At the DFT-LDA level, Ruddlesden-Popper Sr2TiO4 with 2 K for Sr and 2 Ta for Ti in 4 formula units (lowest arrangement found, stress-free, space group P4mm, the ideal Ruddlesden-Popper cell's axes a ≤ b) (remark: not checked against measurements; its symmetry isn't settled) shows an a-axis length of 3.891 Å, a unit-cell edge length b of 3.891 Å, a cell parameter along the c axis of 12.584 Å, a V/Z of 95.27 Å3 and an average M–X–M angle between connected octahedra of 174.4 degrees.
According to DFT (PBEsol), rock-salt SnSb [Fm-3m, No. 225] (remark: without dispersion, so weakly bound layers or chains may lie too far apart) has a cell length a of 6.087 Å. Experiment gives it a = 6.14 Å (NaCl type).